Calculated properties

Compound	Space group	System	Functional	Remark	Result
Ba2Sc2O5	Pbam	-	DFT-r2SCAN	-	theoretical density 5.24 g cm⁻³; E_compound − E_competing phases 18 meV per atom; cohesive energy (E_coh) 6.35 eV atom⁻¹
Nb11VB23H	No. 1	-	DFT-r2SCAN	-	V/N 9.1 A^3/atom
MgHf4N5	No. 87	-	DFT-r2SCAN	-	G 182 GPa; Young's modulus 443 GPa
LuReC2	No. 194	(10-11)-oriented surface	DFT-r2SCAN	-	specific surface energy 2.35 J/m²
Ta13S27	No. 146	-	r²SCAN+rVV10	-	V/N 20.8 A^3/atom
SrSi4O9	No. 57	-	DFT-r2SCAN	-	E_f -3.07 eV atom⁻¹
Nd2Pt2O7	No. 227	-	DFT-r2SCAN	4f moments left out	net magnetic moment μ 0.00 μ_B/atom
CsK5Mg6F18	No. 63	-	r²SCAN+rVV10	-	E_f -3.60 eV atom⁻¹
B2ONF	No. 63	-	r²SCAN+rVV10	-	theoretical density 2.31 g cm⁻³; E_compound − E_competing phases 76 meV per atom; cohesive energy (E_coh) 6.39 eV atom⁻¹
Tl2Cu2SnSe4	No. 72	-	r²SCAN+rVV10	-	theoretical density 7.22 g cm⁻³; E_compound − E_competing phases 32 meV per atom; cohesive energy (E_coh) 3.39 eV atom⁻¹; density of states at the Fermi level 0.03 per eV per atom
Cs3SeS4	P-1	-	r²SCAN+rVV10	-	net magnetic moment μ 0.00 μ_B/atom
Bi5Sb3O16	P-1	-	DFT-HSE06	-	computed band-gap energy 3.25 eV